Calculated properties

formula & symmetry & system & functional & work function [eV] \\
\hline
BiSc$_{3}$Te$_{2}$ & #71 & (105) surface plane & r2SCAN+rVV10 & 3.29 \\